When TaAlGe (space group C2/c, monoclinic) is calculated with r2SCAN, the absorptive part ε2 of the interband dielectric function averaged from 800 to 2500 nm is 22.